Calculated properties

RPBE gives the D023 Al3Zr(114) / 7.7 Cl atoms per nm² / D023 Al3Zr(114) junction (bottom-up stacking order, aligned close-packed rows, the two electrodes twinned with respect to each other) (remark: the same calculation in r2SCAN missed its lab check; an idealized interface; the parted faces rebuild; a small or negative work is unsure; a lower structure may exist) a work of separation at the weakest cut of 0.02 J m-2.